Crystal, System, Theory, Remark, Initial-state Ga 1s core-level shift (CLS) from the mean Ga binding energy in the defect-free film [eV], "ΔE_B(Ga 1s, initial state) with respect to the same site in the defect-free cell [eV]"
a-InGaZnO4 (cooling rate 3 K/ps), "Ga atom (bonded to 5 O; 2.93 Å from the defect) at interstitial H (charge +1; as a hydroxyl; nearest metals Zn at 2.4 Å, Zn at 2.4 Å, In at 2.5 Å, Ga at 2.6 Å and Ga at 2.9 Å)", r2SCAN meta-GGA, "not checked against measurements; a learned potential made the glass; includes a lasting rearrangement of the glass; without the cell's charged background, about 0.2 eV higher per unit of positive charge; with the core hole its sign may differ", 0.04, 0.04